Simulation summary

Formula & Symmetry & System & Method & Remark & Result \\
\hline
Cd1 S2 Te2 Zn3 & R3m, #160 & - & r2SCAN & - & ΔE$_{f}$ -0.65 eV atom⁻¹ \\
intermetallic Sc$_{3}$Al & I4/mmm, #139 & - & PBEsol & - & basal-plane resistivity scaling figure of merit (ρ$_{0λ}$) 16.37 10⁻¹⁶ Ω m²; ρ$_{0λ}$ along c 11.60 10⁻¹⁶ Ω m² \\
ordered Zn$_{0.25}$Cd$_{0.75}$Se & P$\bar{4}$3m, #215 & - & MACE-MPA-0 (machine-learned potential) & - & maximum zone-centre phonon frequency ω$_{max}$ of the modelled cell 204.6 cm⁻¹ \\
BaFeRhP2 & I-4m2 & +0.5% uniaxial strain along [001] & r2SCAN & - & mean atomic volume 19.0 A^3/atom \\
CsRbH2Br4 & I422 & - & PBEsol & without LO-TO splitting & highest phonon wavenumber at q = 0 (without LO–TO splitting) 1004 cm⁻¹ \\
Sn3GeSi & R3m & - & MACE-MPA-0 (machine-learned potential) & - & lowest optical phonon frequency at Γ (imaginary shown as negative) 23.10 cm⁻¹ \\
Mg2IrPtCu4 & I4/mmm & - & LDA & - & density of states within about 0.2 eV of the Fermi energy 0.305 states/eV per atom \\
Ge6SSeTe4 & P3m1 & -2% biaxial strain in the (0001) plane & r2SCAN+rVV10 & without LO-TO splitting & highest phonon wavenumber at q = 0 (without LO–TO splitting) 243 cm⁻¹ \\